Simulation summary

Formula & Symmetry & System & Functional & Remark & γ_surf [J/m2] \\
\hline
Ti3NbN4 & P4/mmm & (110) surface, 4.3 Å film & PBE & - & 1.22 \\
TaNbN2 & P-6m2 & (11-20) surface, 7.3 Å film & PET-OMat-S (machine-learned potential) & - & 2.68 \\
(0001)-oriented HfCu2P2 surface & P-3m1 & 12.1 Å thick film & SevenNet-l3i5 (machine-learned potential) & - & 0.63 \\
(010)-oriented WTa surface & Cmmm & 9.2 Å thick film & LDA & doubtful: it includes the strain energy of another functional's geometry & 3.10 \\
(11-20)-oriented Zn4AuY surface & P6/mmm & 4.4 Å thick film & PET-OMAD-S (machine-learned potential) & - & 1.09 \\
(110)-oriented TlMgLi2 surface & Fm-3m & 4.7 Å thick film & PW91 & doubtful: it includes the strain energy of another functional's geometry & 0.51 \\
(110)-oriented rock salt MgS surface & Fm-3m & 11.0 Å thick film & PBEsol & - & 1.01 \\
(11-20)-oriented CuCo surface & P-6m2 & 7.4 Å thick film & PBEsol & - & 2.33 \\